Calculated properties

formula & method & thermodynamic trap depth for the first electron [eV] & optical ionisation energy of the first captured electron [eV] & binding energy E$_{bind}$ [eV] \\
\hline
complex of 3-fold coordinated O with neighboring Sn and La in HfO$_{2}$ for Δμ(O) = −2 eV & VASP (PBEsol, Makov-Payne) & 0.183 & 1.16 & 0.121 \\